First-principles data

Task: estimate the r2SCAN meta-GGA result for the manganese zinc oxide Mn₂ZnO₆ (#162).
Answer: lattice constant a 4.832 Å and lattice constant c 4.286 Å